Computed values

[r²SCAN] 2H-MoS2 (P63/mmc), P on S's site next to interstitial H, 2H polytype, at the measured lattice, charge 0, C3v symmetry, local vibrational mode: the highest of 2, mainly a stretch of P-H: v = 0 → 1 transition wavenumber in this mode's one-dimensional anharmonic potential = 2389 cm^-1, first-overtone band position including anharmonicity = 4683 cm^-1, anharmonic v = 0 → 1 transition wavenumber on deuteration (H → D) = 1735 cm^-1, frequency ratio r = ω_H/ω_D including anharmonicity = 1.377, (ν_anh − ν_harm)/ν_harm = -3.8 %
[r²SCAN] HfO4Zr (Pc, No. 7), Hf vacancy complexed with the H interstitial, polar orthorhombic phase, Hf and Zr in alternate (001) planes, charge -3, C1 symmetry, local vibrational mode: the highest of 2, mainly a stretch of O-H: v = 0 → 1 transition wavenumber in this mode's one-dimensional anharmonic potential = 3550 cm^-1, first-overtone band position including anharmonicity = 6936 cm^-1, anharmonic v = 0 → 1 transition wavenumber on deuteration (H → D) = 2617 cm^-1, frequency ratio r = ω_H/ω_D including anharmonicity = 1.357, (ν_anh − ν_harm)/ν_harm = -4.3 %
[r²SCAN] diamond cubic Si (Fd-3m), interstitial C next to interstitial H, charge -1, C1 symmetry, local vibrational mode: the highest of 6, mainly a stretch of C-H: v = 0 → 1 transition wavenumber in this mode's one-dimensional anharmonic potential = 2777 cm^-1, first-overtone band position including anharmonicity = 5395 cm^-1, anharmonic v = 0 → 1 transition wavenumber on deuteration (H → D) = 2066 cm^-1, frequency ratio r = ω_H/ω_D including anharmonicity = 1.344, (ν_anh − ν_harm)/ν_harm = -5.1 %
[r²SCAN] bixbyite In2O3, substitutional C impurity at the O site complexed with the H interstitial, charge -1, C1 symmetry, local vibrational mode: the highest of 4, mainly a stretch of C-H: v = 0 → 1 transition wavenumber in this mode's one-dimensional anharmonic potential = 2918 cm^-1, first-overtone band position including anharmonicity = 5711 cm^-1, anharmonic v = 0 → 1 transition wavenumber on deuteration (H → D) = 2164 cm^-1, frequency ratio r = ω_H/ω_D including anharmonicity = 1.348, (ν_anh − ν_harm)/ν_harm = -4.1 %
[r²SCAN] GaP, Ga vacancy complexed with the H interstitial, charge 0, C3v symmetry, local vibrational mode: the highest of 2, mainly a stretch of P-H (remark: a nearby empty level may soften the modes too much): v = 0 → 1 transition wavenumber in this mode's one-dimensional anharmonic potential = 2276 cm^-1, first-overtone band position including anharmonicity = 4431 cm^-1, anharmonic v = 0 → 1 transition wavenumber on deuteration (H → D) = 1658 cm^-1, frequency ratio r = ω_H/ω_D including anharmonicity = 1.373, (ν_anh − ν_harm)/ν_harm = -4.8 %
[r²SCAN] diamond (C), monovacancy complexed with the H interstitial, charge -1, C3v symmetry, local vibrational mode: the highest of 2, mainly a stretch of C-H: v = 0 → 1 transition wavenumber in this mode's one-dimensional anharmonic potential = 2861 cm^-1, first-overtone band position including anharmonicity = 5489 cm^-1, anharmonic v = 0 → 1 transition wavenumber on deuteration (H → D) = 2147 cm^-1, frequency ratio r = ω_H/ω_D including anharmonicity = 1.332, (ν_anh − ν_harm)/ν_harm = -6.9 %
[r²SCAN] sapphire (Al2O3), substitutional N impurity at the O site complexed with the H interstitial, charge 0, C1 symmetry, local vibrational mode: the highest of 3, mainly a stretch of N-H: v = 0 → 1 transition wavenumber in this mode's one-dimensional anharmonic potential = 3239 cm^-1, first-overtone band position including anharmonicity = 6325 cm^-1, anharmonic v = 0 → 1 transition wavenumber on deuteration (H → D) = 2391 cm^-1, frequency ratio r = ω_H/ω_D including anharmonicity = 1.355, (ν_anh − ν_harm)/ν_harm = -4.4 %
[r²SCAN] h-BN, N on the B site complexed with the H interstitial, at the measured lattice, charge +1, C3v symmetry, local vibrational mode: the only one, mainly a stretch of N-H (remark: the neighbours' giving way would lower it by roughly 3%): v = 0 → 1 transition wavenumber in this mode's one-dimensional anharmonic potential = 2635 cm^-1, first-overtone band position including anharmonicity = 4968 cm^-1, anharmonic v = 0 → 1 transition wavenumber on deuteration (H → D) = 2001 cm^-1, frequency ratio r = ω_H/ω_D including anharmonicity = 1.317, (ν_anh − ν_harm)/ν_harm = -9.3 %
[r²SCAN] monoclinic HfO2, substitutional S impurity at the O site complexed with the H interstitial, charge +1, at a 3-fold site of O, C1 symmetry, local vibrational mode: the highest of 2, mainly a stretch of O-H (remark: the neighbours' giving way would lower it by roughly 2%): v = 0 → 1 transition wavenumber in this mode's one-dimensional anharmonic potential = 3366 cm^-1, first-overtone band position including anharmonicity = 6534 cm^-1, anharmonic v = 0 → 1 transition wavenumber on deuteration (H → D) = 2485 cm^-1, frequency ratio r = ω_H/ω_D including anharmonicity = 1.355, (ν_anh − ν_harm)/ν_harm = -5.4 %